{"compound": "TaC", "space_group": "Fm-3m", "method": "PBEsol + non-self-consistent spin-orbit coupling on rescaled r2SCAN geometries", "remark": "not checked against measurements", "ballistic conductance per cross-sectional area of the bulk crystal for [100] transport at room temperature [×10¹⁵ S/m²]": 0.948}
{"compound": "N1 Ta1", "space_group": "Fm-3m", "method": "r²SCAN", "remark": "not checked against measurements", "ballistic conductance per cross-sectional area of the bulk crystal for [110] transport at room temperature [×10¹⁵ S/m²]": 1.65}
{"compound": "N1 Ta2", "space_group": "P-3m1", "method": "PBEsol on rescaled r2SCAN geometries", "remark": "not checked against measurements", "ballistic conductance per cross-sectional area of the bulk crystal for [11-20] transport at room temperature [×10¹⁵ S/m²]": 0.692}